Within HSE06+D3, GaIn3Sb4 (#215) is found to have a total magnetic moment per atom of 0.00 μB/atom.
Within DFT (PBEsol), Y8As4S3 (C2/m) is found to have a total magnetic moment per atom of 0.00 μB/atom.
Within DFT (r2SCAN), W2VNb (#71) is found to have a total magnetic moment per atom of 0.00 μB/atom.
Zr3ScN4 (#221) was studied in DFT (r2SCAN), where its total magnetic moment per atom equals 0.00 μB/atom.
Ni2LiF5 (#63) was studied in DFT (r2SCAN), where its total magnetic moment per atom equals 0.00 μB/atom.
GaMg (#88) was studied in DFT (r2SCAN), where its total magnetic moment per atom equals 0.00 μB/atom.
Within r²SCAN+rVV10, MgTl2Cl8 (#12) is found to have a total magnetic moment per atom of 0.00 μB/atom.
Within r²SCAN+rVV10, CoPb15Te24 (#1) is found to have a total magnetic moment per atom of 0.00 μB/atom.
Within DFT (r2SCAN), PtSbTe (#198) is found to have a total magnetic moment per atom of 0.00 μB/atom.
ZrHf5C6 (#12) was studied in DFT (r2SCAN), where its total magnetic moment per atom equals 0.00 μB/atom.
Zr2Co2Pb (Cmmm) was studied in DFT (r2SCAN), where its total magnetic moment per atom equals 0.00 μB/atom.
Within r²SCAN+rVV10, Mg2SrN2 (#164) is found to have a total magnetic moment per atom of 0.00 μB/atom.